Formula & Space group & System & Theory & Remark & Heat of formation [eV atom⁻¹] & observed \\
\hline
monoclinic ordered Zn$_{0.75}$Cd$_{0.25}$S$_{0.5}$Se$_{0.5}$ & No. 8 & - & HSE06 & - & -0.87 & - \\
rhombohedral Ti$_3$S$_5$Se & No. 146 & - & BEEF-vdW & - & -1.31 & - \\
tetragonal Ca$_2$ZnPtN & No. 123 & - & HSE06 & - & -0.60 & - \\
trigonal WMo$_2$O$_8$ & No. 164 & - & BEEF-vdW & doubtful: it includes the strain energy of another functional's geometry & -1.98 & - \\
Ag2InGaO4 & Pnnm & - & GGA-PBEsol & - & -1.16 & - \\
tetragonal ordered Hf$_2$Ge$_{0.5}$Si$_{0.5}$ & No. 97 & - & r2SCAN+rVV10 & - & -0.78 & - \\
BaBi2Al2O7 & R32 & - & MACE-MPA-0 (machine-learned potential) & - & -2.38 & - \\
MgS & P42/mnm & - & HSE06 & - & -1.56 & MgS (Fm-3m): formation enthalpy = -79.4 kcal/mol (298 K) \\
hexagonal Hf$_3$Co$_2$In$_3$ & No. 189 & - & GGA-PBEsol & - & -0.35 & - \\
rhombohedral Ba$_2$YSbO$_6$ & No. 148 & - & GGA-PBEsol & - & -2.77 & - \\
trigonal LaLuCN$_2$O$_2$ & No. 156 & - & r²SCAN & - & -2.36 & - \\
trigonal SrMgZn$_2$Al$_2$ & No. 164 & - & MACE-MPA-0 (machine-learned potential) & - & -0.20 & - \\
Y3Ru2Cd & P4/mmm & - & PET-OMat-S (machine-learned potential) & - & -0.37 & - \\
Cu2BiYO4 & P-6m2 & (2,2) superlattice & r²SCAN & - & -1.77 & - \\
rhombohedral RbTlO & No. 160 & - & r2SCAN+D3(BJ)-ATM & - & -1.04 & - \\
YScInGa & F-43m & - & GGA-PBEsol & - & -0.54 & - \\
W2Al2SO7 & Imm2 & - & rev-vdW-DF2 & doubtful: it includes the strain energy of another functional's geometry & -2.21 & - \\
CaB2S4 & Cccm & - & r2SCAN+D3(BJ)-ATM & - & -1.14 & - \\
monoclinic InCuSnS$_3$ & No. 11 & - & GGA-PBEsol & - & -0.42 & - \\
Cs2HgSe2 & I4/mmm & - & r²SCAN & - & -1.03 & - \\
trigonal HfZrPtS$_6$ & No. 156 & - & rVV10 & - & -1.29 & - \\
tetragonal AuCu$_2$Zn & No. 123 & - & r²SCAN & - & -0.12 & - \\
orthorhombic CaPd$_2$Pt$_2$Ag & No. 44 & - & SevenNet-0 (machine-learned potential) & - & -0.46 & - \\
trigonal CdSnSeTe & No. 156 & - & r2SCAN+D3(BJ) & - & -0.33 & - \\
ZrVInC & P-3m1 & - & GGA-PBEsol & - & -0.55 & - \\
rhombohedral ordered In$_{0.6}$Ga$_{0.2}$Al$_{0.2}$N & No. 160 & - & r²SCAN & - & -0.40 & - \\
tetragonal sodium aluminum dioxide & No. 122 & - & mBEEF & - & -2.88 & NaAlO2 (Pna21): formation enthalpy = -1133 kJ/mol (298 K) \\
monoclinic InSbSe$_4$ & No. 12 & - & rVV10 & doubtful: it includes the strain energy of another functional's geometry & -0.18 & - \\
rhombohedral NiAlH$_6$ & No. 148 & - & RPA@PBEsol & doubtful: it includes the strain energy of another functional's geometry & 0.23 & - \\
hexagonal Zr$_3$Ti$_3$SiAs$_2$ & No. 189 & - & GGA-PBEsol & - & -1.03 & - \\
tetragonal Mg$_2$Pt$_4$Pd$_2$B & No. 139 & - & SCAN & doubtful: it includes the strain energy of another functional's geometry & -0.75 & - \\
cubic Cu$_6$Al$_2$B & No. 225 & - & PET-MAD-S 1.6 (machine-learned potential) & - & 0.03 & - \\